Computed values

Task: estimate the r2SCAN result for YThCo4B4 (P4/mmm).
Answer: elastic shear modulus 114 GPa and elastic modulus 278 GPa

Q: What does r2SCAN give for the (110) surface of FeCo4Ni4 (I4/mmm)?
A: The γ_surf is 2.47 J m-2.

Q: What does HSE06 give for HgCd4S5 (R3m)?
A: The computed electronic band gap is 1.54 eV.

Q: What does the RPA on the volume (on r²SCAN's orbitals) give for Th2SnN2 (I4/mmm)?
A: The volume in the random-phase approximation is 23.00 A^3/atom.

Task: estimate the r²SCAN+DMFT at 600 K with a fixed double counting, paramagnetic result for Ti4FeSb2 (I4/mcm).
Answer: PM-state E_gap (DMFT) 0.0 eV, ratio of the DMFT effective mass to the band mass 1.35, DMFT-calculated electronic heat capacity coefficient per f.u. 27.7 mJ/(mol K²), largest DMFT instantaneous local moment m_inst along the spin quantisation axis 1.81 μB and largest dynamically screened local magnetic moment along a single axis in the paramagnetic phase (DMFT) 0.39 μB

Q: What does r²SCAN+DMFT at 600 K with a fixed double counting, paramagnetic give for TiVCu (P4/nmm)?
A: The PM-state E_gap (DMFT) is 0.0 eV, the ratio of the DMFT effective mass to the band mass is 1.23, the DMFT-calculated electronic heat capacity coefficient per f.u. is 8.1 mJ/(mol K²), the largest DMFT instantaneous local moment m_inst along the spin quantisation axis is 1.89 μB and the largest dynamically screened local magnetic moment along a single axis in the paramagnetic phase (DMFT) is 0.30 μB.

Q: What does r²SCAN+rVV10 give for La3SiSb (Pnma) (remark: the magnetic order is undecided)?
A: The total magnetic moment per atom is 0.20 Bohr magnetons per atom.

Task: estimate the r²SCAN+U result for Li2Fe2Si3O10 (P1).
Answer: formation energy from the elements -2.53 eV/atom

Q: What does HSE06+TS (on r²SCAN+rVV10's structures) give for Bi2MnTe4 (R-3m) (scheme: MBD-FI, parts: layers)?
A: The E_exf (HSE06+TS) is 17.4 meV/Å^2.

Q: What does r2SCAN give for Na2RuO3 (C2/m)?
A: The bulk elastic modulus is 107 GPa.

Task: estimate the HSE06 under pressure (with r²SCAN's cells and pressures) result for SrZrN2 (R-3m).
Answer: volume deformation potential a_V of the smallest direct HSE06 gap 1.88 eV

Q: What does HSE06 give for CaSbF5 (Pbcm)?
A: The computed lowest direct bandgap is 6.26 eV.